K2Zn3O4 (221) surface (C2/c) by r²SCAN -> surface energy 0.64 J/m²
Cu2HgSnTeSe3 (Cm), (100) surface by r²SCAN -> surface energy 0.34 J/m²
AgCd2GaS4 (110) surface (I-42m) by r²SCAN -> surface energy 0.47 J/m²
Pb4SnTeS4 (R3m), (10-17) surface by r²SCAN -> surface energy 0.23 J/m²
Rb8Na16Sb8Se31S (110) surface (Cm) by r²SCAN -> surface energy 0.26 J/m²
Sc2SnO5 (011) surface (Cmcm) by r²SCAN -> surface energy 1.19 J/m²
BaAl2Si2 (P-3m1), (20-21) surface by r²SCAN -> surface energy 0.66 J/m²
TiRu4Al3 (116) surface (I4/mmm) by RPBE -> surface energy 2.27 J/m²
SrPtGe3 (112) surface (I4mm) by r²SCAN -> surface energy 0.82 J/m²
PaPt2Al (10-12) surface (P6_3/mmc) by r²SCAN -> surface energy 1.68 J/m²
CuMg7Sc16O32 (100) surface (P-43m) by r²SCAN (remark: may be polar) -> surface energy 1.24 J/m²
Fe3Al2 (0001) surface (R-3m) by r²SCAN -> surface energy 1.73 J/m²
Sr2Pd2Sb (11-3) surface (C2/c) by r2SCAN+rVV10 -> surface energy 0.87 J/m²
Sr4Zr3O10 (101) surface (Fmm2) by r²SCAN -> surface energy 1.11 J/m²
CaPdCu (Pnma), (112) surface by r²SCAN -> surface energy 1.03 J/m²
Sm3Cu4Sn4 (Immm), (121) surface by r²SCAN -> surface energy 1.03 J/m²
KSO2Br (001) surface (Pmmn) by r2SCAN+rVV10 -> surface energy 0.17 J/m²
Ti4Pb (I4/m), (001) surface by r²SCAN -> surface energy 1.65 J/m²
Y2ZnS4 (100) surface (Fd-3m) by r²SCAN -> surface energy 0.56 J/m²
WMo7 (R-3m), (01-11) surface by r²SCAN -> surface energy 3.31 J/m²
CaGaSn (P63/mmc), (0001) surface by r²SCAN -> surface energy 0.76 J/m²
TaW3B4 (001) surface (Pmm2) by r²SCAN -> surface energy 2.82 J/m²
gamma-Nb4N3 (110) surface by LDA -> surface energy 2.78 J/m²
TaMoB (001) surface (Cmcm) by r²SCAN -> surface energy 3.65 J/m²